{"formula": "amorphous InGaZnO4 quenched at 3 K/ps", "case": "Zn atom (bonded to 4 O; 3.06 Å from the defect) at an O vacancy holding one H (charge -1; as H on metal; the missing O was bonded to 1 Ga and 3 Zn; nearest metals Zn at 2.0 Å, Ga at 2.0 Å, In at 2.1 Å, Zn at 2.8 Å and Ga at 2.9 Å)", "xc": "r2SCAN", "remark": "such values missed their lab check; a learned potential made the glass; metals trap two of the electrons, and in HSE06 such forms are almost never as stable as charge +1", "C_Q(⁶⁷Zn) [MHz]": 16.9, "quadrupolar asymmetry parameter ηQ": 0.81}
{"formula": "amorphous indium-zinc oxide (1:3 In:Zn)", "case": "Zn atom (bonded to 4 O; 3.82 Å from the defect) at an O vacancy holding two H (charge 0; as two H on metals; the missing O was bonded to 2 In and 2 Zn; nearest metals Zn at 1.9 Å, Zn at 2.3 Å, In at 2.4 Å, In at 2.6 Å and Zn at 2.7 Å)", "xc": "HSE06 on r2SCAN geometries", "remark": "such values missed their lab check; a learned potential made the glass; includes a lasting rearrangement of the glass", "C_Q(⁶⁷Zn) [MHz]": 16.9}
{"formula": "amorphous InGaZnO_x (In/Ga/Zn molar ratio 1/1/4)", "case": "Zn atom (bonded to 4 O; 3.55 Å from the defect) at interstitial H (charge -1; as H on metal; nearest metals Zn at 1.7 Å, In at 1.9 Å, Zn at 2.5 Å, In at 2.9 Å and Zn at 3.2 Å)", "xc": "LAK on r2SCAN geometries", "remark": "such values missed their lab check; a learned potential made the glass; usually not the lowest form at this charge", "C_Q(⁶⁷Zn) [MHz]": -34.9}